At the rVV10 level, Ti4HfS4Se6 in P3m1 (under uniaxial strain of -3.6% in the [1-100] direction) (remark: without LO-TO splitting) shows a maximum zone-center phonon frequency (no LO-TO splitting) of 351 cm^-1. At the r2SCAN+D3(BJ) level, SnScAgO4 in I-4 (remark: without LO-TO splitting) shows a maximum zone-center phonon frequency (no LO-TO splitting) of 756 cm^-1.